Formula	Symmetry	Theory	Calculated band gap [eV]
GeF4	I-43m, cubic	PBEsol+D3(BJ)	4.9